Computed values

MgZnCd<sub>2</sub>Te<sub>4</sub> (space group Cm) was studied in evGW0@PBEsol, where its calculated direct band gap equals 1.912 eV. Ga<sub>2</sub>Sc<sub>2</sub>AlN<sub>5</sub> (space group R3m) (P = 12 GPa) was studied in HSE06, where its calculated direct band gap equals 2.538 eV. Within CAM-B3LYP, Hg<sub>2</sub>Zn<sub>4</sub>S<sub>5</sub>Se (space group R3m) (-1% equibiaxial strain in (0001)) is found to have a calculated direct band gap of 4.074 eV, a strain energy of 1.809 meV/atom and a mean in-plane normal stress in the tension-positive convention of -1.300 GPa. Within LDA, ordered InSe<sub>0.5</sub>S<sub>0.5</sub> (space group Cm) (+2% strain along [010], no Poisson relaxation) is found to have a calculated direct band gap of 1.180 eV. CN (space group Pnnm) (+0.5% equibiaxial strain in (010)) was studied in DD-r2SCANH, where its calculated direct band gap equals 6.354 eV. Within r²SCAN, Ga<sub>2</sub>B<sub>4</sub>As<sub>3</sub>Sb<sub>3</sub> (space group P3m1) (+2% equibiaxial strain in (0001)) is found to have a calculated direct band gap of 0.190 eV. Within r2SCAN+rVV10, FeAs<sub>2</sub> (space group Pnnm) is found to have a calculated direct band gap of 0.666 eV. Within HSE12, K3ScCl6 (space group R-3) (+0.8% uniaxial strain along [0001]) is found to have a calculated direct band gap of 6.418 eV, a strain energy of 0.111 meV/atom and a σ<sub>uniaxial</sub> (tensile > 0) of 0.147 GPa.